DFT results

Within r²SCAN, the HfTi3Ge4Sb4 (0 0 1) surface [No. 51] (slab: large) is found to have an adsorption energy of F by r2SCAN of -0.40 eV.